DFT results

compound; symmetry; system; functional; remark; electron affinity [eV]
Ag2SiSe3; P21/c; (010) surface, 3.4 Å film; HISS+SOC; -; 3.15
Mg₂S₂SeZn(110) surface; Cmc2₁; film thickness 6.0 Å; PBEsol; -; 3.32
Y2Sc2AlN5; C2/m; (110) surface, 12.1 Å film; PBEsol; -; 2.23
Al2MoO6; P42/mnm; (001) surface, 12.9 Å film; PBEsol; -; 3.98
CdSnGe2O6; C2/c; (001) surface, 7.9 Å film; SG4; -; 3.74
nickel diselenide; P3̄m1; two-dimensional crystal, 1-layer slab; HSE06+D3(BJ); doubtful: this k-mesh is coarse for a metal; 4.75
AgS₂Y(001) surface; P4̄2₁m; film thickness 4.1 Å; HISS; -; 3.08
CrRbSe₂(112̄0) surface; R3m; film thickness 7.6 Å; r2SCAN; -; 3.06
ordered Cd₀.₅Hg₀.₅S(100) surface; Pna2₁; film thickness 14.3 Å; LDA; -; 5.24
CF₂Sc₂; P3̄m1; two-dimensional crystal, 1-layer slab; r2SCAN+D3(BJ); -; 3.70
wolframite-type scandium orthoniobate(110) surface; -; film thickness 11.0 Å; GAM; -; 3.41
Al₂Ga₃InP₆(100) surface; C2; film thickness 11.7 Å; BEEF-vdW; -; 4.40
boron monoselenide; -; Ga atom occupying a B lattice site in a sheet, 1 of 32 replaced; r2SCAN; -; 2.74
FeIO₆Sr(112̄0) surface; P312; film thickness 7.8 Å; r2SCAN+rVV10; not the ground state; 5.75
KPZn; -; (112̄0) thin film, roughly 8 Å in thickness, outermost K sites occupied by Na; N12; -; 2.79
Bi₆Ca₈Sr(101̄1) surface; R3̄; film thickness 14.8 Å; PBEsol; -; 2.94
Cu₂O₂S₂Sr₂Zn(100) surface; I4/mmm; film thickness 7.9 Å; HSE06; -; 2.85
GaIn₃Se₃Te; Pm; two-dimensional crystal, 2-layer; r2SCAN+D3(BJ); doubtful; 3.90
barium zinc oxide(010) surface; Pna2₁; film thickness 3.7 Å; r2SCAN; -; 1.10
AlGeO₃(112̄0) surface; P3̄1m; film thickness 4.8 Å; PBEsol; -; 5.30
At₂Cd; R3̄m; two-dimensional crystal, 4-layer; LDA; -; 4.42
Br₆CsGeSb(112̄0) surface; P312; film thickness 7.2 Å; HSEsol; -; 3.24
lanthanum sesquiselenide(100) surface; P2₁/m; film thickness 8.2 Å; HSE06; -; 3.58
chalcopyrite zinc germanium dinitride(110) surface; -; film thickness 9.6 Å; HSEsol; -; 3.94
PbPo; Fm-3m; (001) surface, 6.6 Å film; HSE06; -; 3.34
InSbTe₂(101̄0) surface; R3̄m; film thickness 7.7 Å; PBEsol; -; 4.07
Hf4ZrS8Te2; -; sheet; r2SCAN; -; 4.98
AsCuGa₂Se₂(100) surface; Cmc2₁; film thickness 11.9 Å; r2SCAN; -; 3.87
Pb₂SSe₂Sn(100) surface; Imm2; film thickness 8.5 Å; HSEsol; -; 3.45
RhTeBr; P21/m; sheet, 4 layers; HSE06+D3; -; 5.24
strontium hydride iodide; P4/nmm; two-dimensional crystal, 1-layer slab; LDA; -; 2.86
BaBi₂Zn₂(101̄1) surface; P3̄m1; film thickness 3.6 Å; HSE06; -; 3.53